[DFT-r2SCAN] La₄Ag₃Sn in I4/mmm: unit cell dimension a = 5.445 angstrom, cell length c = 15.51 angstrom
[DFT-r2SCAN] AlAsO₄ (aluminum arsenate) in P2₁: unit cell dimension a = 5.067 angstrom, unit-cell parameter b = 8.560 angstrom, cell length c = 5.186 angstrom, calculated density = 2.804 g/cm³, mean nearest-neighbour distance = 1.677 angstrom, ∠(a, c) of the conventional cell = 119.1 deg; vs experimental value: AlAsO4 (alarsite, P3121): density = 3.32 g/cm³
[r2SCAN+D3(BJ)] Ti3Nb2CN4 in I4mm, neutral Ti-on-Nb antisite (next to 1 C and 5 N), 50-atom cell: mean density of states in a window of roughly ±0.4 eV centred on E_F = 0.389 states/eV per atom
[DFT-r2SCAN] GaAl3As4 in P3m1, Pb substituting for Al (site 2 of 3), 1 in 12: substitution energy E_sub = 2.3 eV
[DFT-HSE06] MnFeSi₂ in Fm3̄m, manganese-site rhenium, 1 in 8: mean density of states in a window of roughly ±0.4 eV centred on E_F = 0.452 states/eV per atom
[MS-B86bl] Ta₃W₂Ru in P4/mmm: mean density of states in a window of roughly ±0.2 eV centred on E_F = 0.525 states/eV per atom
[DFT-r2SCAN] Mg₃Sc₆O in R3̄m, neutral magnesium on the scandium site (site 1 of 2), 40-atom cell: average displacement of first-nearest-neighbor atoms away from the defect site = 0.036 angstrom, maximum host-atom displacement Δr_max = 0.078 angstrom
[DFT-r2SCAN] V2Ni3 in Cmcm, (100) surface, 19.0 Å film: magnetic moment per atom = 0.5 Bohr magnetons per atom
[MACE-MPA-0 (machine-learned potential)] Ba₂Au₂SnAs in P6̄m2: cell volume per atom = 30 Å³/atom
[DFT-HSE06] TaAu5, (10-10) film, about 13 Å thick ({11-20} on the underlying hexagonal axes): mean density of states in a window of roughly ±0.2 eV centred on E_F = 0.421 states/eV per atom
[DFT-PBEsol] SrMgPd4Sn2 in R-3m (remark: without LO-TO splitting): top zone-centre optical mode = 338 cm^-1
[DFT-HSE06] SrAu₄Sb in F4̄3m, neutral antimony-site vacancy, 24-atom cell, from the pure elements (remark: doubtful: it includes the strain energy of another functional's geometry): formation energy E_f = 0.2 eV
[DFT (LDA)] V₂CrCo in P4/mmm: magnetic moment per atom = 0.2 Bohr magnetons per atom
[DFT-r2SCAN] ZrCoBC in P4/nmm, (1 0 0)-oriented surface, 6.7 Å film: mean nearest-neighbour distance = 1.824 angstrom, slab thickness between the outermost nuclei = 5.152 angstrom, shortest interatomic distance d_min = 1.504 angstrom
[DFT-r2SCAN] La2Pt2Au in P4/mbm, (101) surface, 12.1 Å film: computed band gap = 0.0 eV
[HISS] V2Rh3 in Immm, (010) surface, 3.6 Å film: mean density of states in a window of roughly ±0.2 eV centred on E_F = 0.466 states/eV per atom
[TASK] HfGe₃Si₂N₈ in R3m, neutral hafnium on the germanium site, 28-atom cell: computed maximum gap around the Fermi energy = 2.877 eV, computed gap between the highest occupied and lowest unoccupied levels = 2.877 eV
[DFT-HSE06] Sr₄Ni₄Sn₂Si₃Ge₃ in Cm: computed band gap = 0.0 eV
[r2SCAN+rVV10] BaSr₃Ti₄O₁₂ in P4/mmm, strontium-site calcium (site 1 of 2), 1 in 6: substitution energy E_sub = 0.5 eV
[DFT-HSE06] Mn2GeO4 in Pbam, (010) surface, 13.9 Å film (remark: not the ground state): CBM depth below vacuum = 3.2 eV
[GAM] Ru₂CuO₆ in P4₂/mnm, neutral copper on the ruthenium site, 36-atom cell, from the pure elements (remark: doubtful: it includes the strain energy of another functional's geometry): formation energy E_f = 2.5 eV
[GAM] PtCuPS2 in Cmc21, neutral P-on-S antisite (next to 2 Cu and 2 Pt), 30-atom cell, from the pure elements (remark: doubtful: it includes the strain energy of another functional's geometry): formation energy E_f = 0.9 eV
[DFT (LDA)] Ni₃Ge, thin (100)-oriented layer, about 9 Å thick: work function φ = 4.8 eV
[SCAN0] PdSnS in P2₁3, neutral sulfur on the palladium site, 24-atom cell: computed maximum gap around the Fermi energy = 1.194 eV, computed gap between the highest occupied and lowest unoccupied levels = 1.194 eV
[r2SCAN+D3(BJ)+SOC] MgYSc₄ in P4/mmm: mean density of states in a window of roughly ±0.2 eV centred on E_F = 1.544 states/eV per atom
[DFT-PBEsol] Fe₂Co₃Ge in P3̄m1: unit cell dimension a = 3.973 angstrom, cell length c = 4.903 angstrom, calculated density = 8.948 g/cm³, mean nearest-neighbour distance = 2.426 angstrom, shortest interatomic distance d_min = 2.425 angstrom
[DFT-PBEsol] TiRu2Al in P4/mmm, (110) surface, 8.5 Å film: specific surface energy = 2.7 J/m2
[rev-vdW-DF2] Zr₃Au₃Cu₂ in P6̄2m, zirconium-site hafnium, 1 in 9: mean density of states in a window of roughly ±0.4 eV centred on E_F = 0.889 states/eV per atom
[r2SCAN+rVV10] GeI₂ (germanium diiodide) in P3̄m1, nanosheet, 2 layers: VBM depth below vacuum = 6.0 eV
[DFT-r2SCAN] In2S in R-3m: mean density of states in a window of roughly ±0.4 eV centred on E_F = 0.311 states/eV per atom
[HSE06+BSE] SrWO₄ (strontium tungstate) in P2/c: E_b^exc of the direct-exciton ground state = 1.417 eV, E_opt (first bright exciton) = 3.671 eV, real part of the complex refractive index at 589 nm with excitonic effects = 2.101; vs experimental value: SrWO4 (I41/a): refractive index = 1.8719 (at 589 nm, along c)
[BLYP] Ti₄SbN₂S in P6̄m2, (112̄0)-oriented surface, 6.4 Å film: work function φ = 3.3 eV